compound & symmetry & functional & elastic constant C33 [GPa] \\
\hline
tetragonal Ba2SSb2Sc2 & #139 & r²SCAN+rVV10 & 83.5 \\